Simulation summary

LaTmMn2C2 (space group P-4m2) by r²SCAN (remark: not an altermagnet) → spin polarisation of a current along its best direction 0.00 %, largest altermagnetic splitting 0.00 eV, mean altermagnetic splitting 0.000 eV
copper aluminum telluride CuAl3Te5 (space group P1) by r²SCAN → net moment 0.00 μB per atom